{"formula": "W(110), with half a layer of O in threefold hollows (2×1)", "case": "reaction BuSH → SBu* + H* (by S-H scission, with the H going to the surface's O; BuSH = butanethiol), 1.13 nm² cell, gas at 10 Pa", "xc": "transition-state theory on rev-vdW-DF2//r²SCAN+rVV10", "remark": "this method missed its lab check on sticking probabilities; with estimated vibrations", "log10(k/s⁻¹) from the adsorbed state at 250 °C": 10.2}
{"formula": "gaseous InMe3(NHMe2)⁻", "case": "doublet, in loosely held pieces, anion of: (dimethylamine)trimethylindium", "xc": "ωB97X-D3(BJ)", "remark": "the ion is at best metastable", "q_Hirshfeld(In) [e]": 0.09, "Hirshfeld atomic spin population of indium": 0.74}
{"formula": "oxygen vacancy near the a-SiO₂/a-InGaZnO₄ interface (model 2)", "case": "z = 2.1 Å into a-InGaZnO₄ (z = 0 at interface 2), bonding neighbors: 1 Ga, 2 In, 1 Zn", "xc": "HISS", "remark": "one site in one model; not converged with the cell's size; a charge may be bound only by the small cell; a lower structure may be missing; the same calculation in HSE06 missed its lab check", "effective correlation energy U for defect charge q = +1 [eV]": -2.02}
{"formula": "gaseous InBr3(SMe2)", "case": "name: tribromo(dimethyl sulfide)indium", "xc": "ωB97M-V//ωB97X-D3(BJ)", "negative-ion energy change on relaxing from the neutral's geometry [eV]": -1.31}
{"formula": "Al₀.₇₅Sc₀.₂₅N (wurtzite), Y content 16.7% of cation sites", "case": "(0001) film with εxx = εyy = +1% in the film plane, one Al₂₈Sc₁₂Y₈N₄₈ SQS supercell, all dipoles reversed together via the layered hexagonal structure", "xc": "GGA-PBEsol", "c-axis spontaneous polarization, half the polarization change on switching [μC/cm²]": 89.9}
{"formula": "anatase cell of 16 TiO₂ units with magnesium replacing 1 of the titanium atoms and 2 H in the interstices", "case": "most stable configuration found, fully relaxed cell, P1 symmetry", "xc": "GGA-PBEsol", "remark": "not checked against measurements", "theoretical band gap Eg [eV]": 2.16}
{"formula": "amorphous In-Ga-Zn oxide (In:Ga:Zn = 5:1:3)", "case": "Zn atom (bonded to 4 O at 1.91 to 2.20 Å), defect-free, quenched sample 1", "xc": "r²SCAN", "remark": "such values missed their lab check; a learned potential made the glass", "C_Q (e²qQ/h) of ⁶⁷Zn [MHz]": 32.7, "electric-field-gradient (EFG) asymmetry η": 0.68}
{"formula": "the reaction HCO* → CO* + H* on Ni/Si-terminated NiSi(111)", "xc": "RPBE//rev-vdW-DF2", "remark": "a much lower path may exist", "activation barrier relative to the adsorbed reactant [eV]": 1.28}
{"formula": "diamond cubic Si", "sg": "Fd-3m", "case": "Ge on Si's site next to interstitial H, charge +1, nearly C3v symmetry, local vibrational mode: the only one, an asymmetric Si-H-Ge stretch", "xc": "r²SCAN", "remark": "the structure may be metastable in r2SCAN; rough, as the stretch pulls hard on its neighbours", "change in harmonic wavenumber upon deuteration at the defect's H site [cm^-1]": -611.0, "harmonic frequency ratio r = ω(H)/ω(D) for deuterium substitution of the defect's hydrogen": 1.406}
{"formula": "(110)-oriented Mo with a (2×1) superstructure of O in threefold hollows (one O per two surface Mo atoms)", "case": "reaction aniline → C6H6N* + H* (by C-H scission, with the H going to the surface's O), lateral cell area 1.12 nm², under 10 Pa of gas", "xc": "transition-state theory on optB88-vdW//r²SCAN+rVV10", "remark": "r2SCAN+rVV10 missed its lab check on sticking probabilities; the product can fall back, so it assumes a further step that takes 1 s; with estimated vibrations", "base-10 logarithm of the per-site net rate in s⁻¹ at 150 °C, assuming no competing reactions": -8.5, "base-10 logarithm of the per-site net rate in s⁻¹ at 250 °C, assuming no competing reactions": -8.7, "base-10 logarithm of the per-site net rate in s⁻¹ at 350 °C, assuming no competing reactions": -9.6, "base-10 logarithm of the per-site net rate in s⁻¹ at 450 °C, assuming no competing reactions": -10.3}
{"formula": "melt-quenched amorphous InGaZnO₄ (quench rate 270 K/ps)", "case": "Zn atom (bonded to 4 O at 1.98 to 2.01 Å), sample 7, generated by quenching, no defect introduced", "xc": "r²SCAN with semicore states", "remark": "such values missed their lab check; a learned potential made the glass", "C_Q (e²qQ/h) of ⁶⁷Zn [MHz]": -5.3}
{"formula": "isolated neutral He–Fe atom pair", "case": "pair energy minus the sum of the isolated-atom energies, lowest state found", "xc": "scalar-relativistic ωB97M-V", "remark": "not checked against measurements", "interatomic potential at 0.25 Å [eV]": 754.5, "interatomic potential at 0.3 Å [eV]": 492.0, "interatomic potential at 0.35 Å [eV]": 331.5, "interatomic potential at 0.4 Å [eV]": 230.3, "interatomic potential at 0.45 Å [eV]": 164.7, "interatomic potential at 0.5 Å [eV]": 121.0}
{"formula": "oxidative attack of H₂O₂ on the Si–Si bond of Si(SiH₃)₂(OH)–SiH₃ (a cluster representing silicon) in water", "case": "1 further explicit water, etchant at 1 mol/L, multistep oxidation", "xc": "ωB97M-V/SMD//B3LYP-D4", "remark": "this method missed its lab check; the change with temperature is unreliable", "Gibbs free energy barrier at 80 °C (largest rise from the reactants or any preceding minimum) [kJ/mol]": 133.8, "log10 of the pseudo-first-order Eyring rate constant per bond in s⁻¹ at 80 °C and 1 mol/L etchant": -6.9}
{"formula": "amorphous Si₃N₄ surface with 4.3 NH₂ nm⁻² and 4.3 NH nm⁻²", "case": "reaction [C4H11N]* + HfCl4 → [C4H11N]·HfCl4 at a full inhibitor layer of butylamine (bound by BuNH2 → C4H11N*; 1.7 per nm²), less one molecule per cell,, lateral cell area 1.16 nm², under 10 Pa of gas", "xc": "transition-state theory on rev-vdW-DF2//r²SCAN+rVV10", "remark": "not checked against measurements; its edge-sharing tetrahedra may be unusually reactive; one patch of a glass that a learned potential made; the reference layer relaxed to a lower form; the slab has a lower form; with estimated vibrations", "base-10 logarithm of the per-site net rate in s⁻¹ at 150 °C, assuming no competing reactions": -15.8, "base-10 logarithm of the per-site net rate in s⁻¹ at 250 °C, assuming no competing reactions": -9.0, "base-10 logarithm of the per-site net rate in s⁻¹ at 350 °C, assuming no competing reactions": -5.1}
{"formula": "SF₆ adsorption complex on hydroxylated m-HfO₂(1̄11) (2.3 terminal OH/nm², 2.3 bridging OH/nm², 2.3 H₂O/nm²)", "case": "adsorbed without dissociation, 0.76/nm²", "xc": "r²SCAN+rVV10", "minimum F-Hf distance between adsorbate F and surface Hf [Å]": 2.90, "largest adsorption-induced change in S-F bond length [Å]": 0.019}
{"formula": "gas-phase dissociation SnCl3(NSi2H6)⁺ → SnCl3 + NSi2H6⁺ (rearranged)", "xc": "ωB97M-V//ωB97X-D3(BJ)", "remark": "not checked against measurements; the ion is at best metastable", "reaction energy for dissociation at 0 K [eV]": -0.30}
{"formula": "single Mo atom on S-deficient freestanding monolayer 1T-HfS₂, one S atom removed from the top surface", "xc": "r²SCAN+rVV10", "remark": "not checked against measurements; assumes that the spin changes freely", "Eb(top→bottom) through the sheet, referenced to the landing site [eV]": 2.54, "activation energy for passing through the sheet from below, starting from the landing site [eV]": 2.90}
{"formula": "M-phase (P21/c) Hf₀.₅Zr₀.₅O₂ (010) film with 6 layers of metal ions and vacuum on both sides", "case": "alternating Hf and Zr planes, +3% biaxial strain, clean surfaces", "xc": "r²SCAN+rVV10", "remark": "not checked against measurements", "average Bader charge on the cations of cation plane 1, counting from the surface of higher vacuum energy [e]": 2.62, "average Bader charge on the cations of cation plane 2, counting from the surface of higher vacuum energy [e]": 2.67, "average Bader charge on the cations of cation plane 3, counting from the surface of higher vacuum energy [e]": 2.67, "average Bader charge on the cations of cation plane 4, counting from the surface of higher vacuum energy [e]": 2.67, "average Bader charge on the cations of cation plane 5, counting from the surface of higher vacuum energy [e]": 2.66, "average Bader charge on the cations of cation plane 6, counting from the surface of higher vacuum energy [e]": 2.63}
{"formula": "amorphous Ga-Zn oxide (Ga:Zn = 1:5)", "case": "O atom (bonded to 1 Ga and 3 Zn; 3.12 Å from the defect) at interstitial H (charge -1; as H on metal; nearest metals Zn at 1.6 Å, Zn at 1.7 Å, Zn at 2.2 Å, Zn at 2.8 Å and Zn at 3.2 Å)", "xc": "r²SCAN", "remark": "such values missed their lab check; a learned potential made the glass; usually not the lowest form at this charge; includes a lasting rearrangement of the glass", "¹⁷O quadrupole coupling constant (C_Q) [MHz]": 1.33, "electric-field-gradient (EFG) asymmetry η": 0.77}
{"formula": "polar orthorhombic (Pca21) ZrO2 with Ga on 12.5% of the cation sites and compensating vacancies on 3.12% of the O sites", "case": "(001) film at 0% biaxial strain, one quasi-random Zr28Ga4O62 cell", "xc": "r²SCAN+rVV10", "remark": "not checked against measurements; the polar phase is strongly distorted", "mean optical dielectric constant": 4.87}
{"formula": "Ta3 cluster adsorbed on the bare (100) surface of distorted cubic TaN", "case": "putative global minimum, unreacted with the surface", "xc": "GGA-PBEsol", "remark": "the same calculation in r2SCAN+rVV10 missed its lab check; rests on an intact structure that is metastable against reacting with the surface; a soft, vacancy-free slab, unlike the real crystal", "Eb = [n E_adatom/slab − E_cluster/slab − (n − 1) E_slab]/n [eV]": 1.31, "ΔE for detaching one adatom to infinite separation on the surface [eV]": 1.82, "excess energy per atom relative to the bulk metal [eV]": 1.88, "average binding energy per atom of the supported cluster, free-atom reference (positive = bound) [eV]": 7.05}
{"formula": "amorphous ZrO2 on amorphous Al2O3", "case": "O atom (bonded to 3 Al at 1.75 to 2.04 Å; 3.5 Å from the defect's centre; 3.3 Å into the amorphous Al2O3 from the interface) at interstitial H (charge -1; 2.0 Å into the amorphous Al2O3 from the interface) in a stack", "xc": "PBEsol ΔSCF on HSE06 geometries", "remark": "atoms' shifts narrowly missed their lab check; one small model of the interface; includes a wider rearrangement of the stack", "O 1s binding energy shift with respect to the same atom without the defect [eV]": -0.24, "O 1s initial-state shift referenced to the same atom without the defect [eV]": -0.29, "contribution of final-state screening to the oxygen 1s XPS shift compared with the same atom without the defect [eV]": 0.05}
{"formula": "electron-attachment-induced fragmentation of vapor-phase TeF₃ into TeF₂⁻ and neutral F", "xc": "B2GP-PLYP-D3(BJ)//ωB97X-D3(BJ)", "remark": "not checked against measurements", "0 K thermochemical limit for the reaction [eV]": 0.95}
{"formula": "ZB gallium arsenide", "case": "interstitial P (Pᵢ) diffusion, path: the lowest for long-range travel, charge -1", "xc": "GGA-PBEsol", "E_mig [eV]": 0.77}
{"formula": "reaction Ni(Cp)* + H* → Ni* + CpH* on Si-terminated NiSi2(111)", "xc": "harmonic transition-state theory on r²SCAN+rVV10//rev-vdW-DF2", "remark": "the same calculation in rev-vdW-DF2 missed its lab check on barriers; the saddle is only one stage's, and another may be higher; DFT didn't follow the whole path", "common logarithm of the rate constant of the forward reaction in s⁻¹ per site, at 200 °C and unit coverages": -5.3, "common logarithm of the rate constant of the forward reaction in s⁻¹ per site, at 300 °C and unit coverages": -2.3, "common logarithm of the rate constant of the forward reaction in s⁻¹ per site, at 400 °C and unit coverages": -0.2, "log10 of the reverse reaction rate per site in s⁻¹ at unit coverages and 300 °C": -0.7}
{"formula": "interstitial oxygen in amorphous indium gallium zinc oxide (In:Ga:Zn = 3:1:1)", "case": "at a site where it rests at charge 0 as a peroxide ion, with O bonded to Ga at 1.97 Å, In at 2.19 Å, and O bonded to Zn at 2.01 Å, In at 2.20 Å, Fermi level at the conduction band minimum, against ½O2", "xc": "HSE", "remark": "a learned potential made the glass; not checked against measurements, and a related check on crystals missed; one site in one model", "E_f (q = 0) [eV]": 0.89, "E_f (q = -2) [eV]": 0.14}
{"formula": "ZrO₂:(Sc,Ta) in the polar Pca2₁ phase, on 6.25% and 6.25% of cation sites respectively", "case": "all stresses relaxed to zero, one SQS model Zr₂₈Sc₂Ta₂O₆₄, homogeneous (not domain-wall) switching with polar and spacer layers swapped", "xc": "r²SCAN", "remark": "not checked against measurements", "energy of the polarization-reversed state with respect to the starting state, for a fixed dopant arrangement [meV per formula unit]": 1.2, "c-axis spontaneous polarization, half the polarization change on switching [μC/cm²]": 51.7}
{"formula": "amorphous In-Ga-Zn oxide (In:Ga:Zn = 1:3:6)", "case": "Zn atom (bonded to 4 O; 3.95 Å from the defect) at an O vacancy (charge 0; the missing O was bonded to 2 Ga and 1 Zn; nearest metals Ga at 1.3 Å, Ga at 1.7 Å, Zn at 2.3 Å, Ga at 3.1 Å and Zn at 3.1 Å)", "xc": "r²SCAN", "remark": "not checked against measurements; a learned potential made the glass; with the core hole its sign may differ", "Zn 1s binding energy shift in the initial-state approximation, relative to the Zn mean in the pristine film [eV]": -0.17, "Zn 1s BE shift (initial state only, same atom, defective minus pristine) [eV]": -0.07}
{"formula": "sinoite (disilicon dinitride oxide)", "case": "Si-site Ti, charge -1, spin 1/2, about C1 symmetry, nucleus: Ti with 1 O at 1.84 Å and 3 N at 1.95 to 1.97 Å, part of the defect and with the most spin", "xc": "r²SCAN on HSE06 geometries", "remark": "not checked against measurements", "⁴⁷Ti quadrupolar coupling constant [MHz]": 33.4}
{"formula": "wurtzite-type AlN with magnesium substituted on 8.33% and silicon on 8.33% of the cation sites", "case": "(0001) film, +2% biaxial strain, one Al₄₀Mg₄Si₄N₄₈ SQS", "xc": "r²SCAN+rVV10", "mean Z* of N normal to the c axis [e]": -2.53, "mean BEC of N along c [e]": -2.70}
{"formula": "(La, Al) co-substituted perovskite CaTiO₃ (3 La on Ca sites and 3 Al on Ti sites per 8 formula units)", "case": "one special quasirandom structure, stress-free geometry, space group P1, pseudocubic a ≤ b ≤ c, mechanically clamped single domain at 0 K", "xc": "DFT-LDA", "remark": "the same calculation in r2SCAN+rVV10 missed its lab check; the perovskite cell's tilts and polarity may come from its cation order; the cell is polar, so this may be a frozen ferroelectric's response; r2SCAN+rVV10 overestimates undoped CaTiO3's permittivity", "isotropic average of the static dielectric tensor": 57.9, "static dielectric constant along a": 60.7, "static κ along the b axis": 72.6, "static permittivity εc": 40.3}
{"formula": "the reaction Al(Me-amd)* → Al* + Me-amd* on Al/Ir-terminated IrAl(110)", "case": "Me-amd: N,N'-dimethylacetamidinate", "xc": "rev-vdW-DF2", "remark": "this method puts whole depositions too far uphill", "energy of reaction with all species adsorbed separately [eV]": 0.90}